Formula; Symmetry; Case; Functional; Result
ordered CdSe₀.₅Te₀.₅; R3̄m, #166; -; DFT-HSE06; density of states within about 0.2 eV of the Fermi level 0.150 states/eV per atom
Hf4 Pd1 Pt1; P4/mmm, #123; under uniaxial strain of +2.4% in the [001] direction; TM; "density of states within about 0.2 eV of the Fermi level 0.580 states/eV per atom; uniaxial stress, positive in tension 1.979 GPa"
Ru2 V1; Immm, #71; -; DFT-HSE06; "density of states within about 0.2 eV of the Fermi level 0.894 states/eV per atom; mean Fermi velocity 4.637 10⁵ m/s"
B2 RhIn; -; biaxial ε∥ = -3%, (001) plane; DFT-HSE06; "density of states within about 0.2 eV of the Fermi level 0.241 states/eV per atom; mean Fermi velocity 9.063 10⁵ m/s; mean in-plane stress, positive in tension -1.444 GPa"